DFT results

MgO (Fm-3m, no. 225), magnesium-site platinum, charge +1, spin 1/2, about D4h symmetry, nucleus: Mg with 6 O at 2.07 to 2.18 Å, 4.24 Å from the atom with the most spin, mean of 4 alike by DD-PBE0 on HSE06 geometries => quadrupole coupling eQVzz/h of ²⁵Mg 4.43 MHz, net spin on the atom (in its Voronoi cell) 0.001 electrons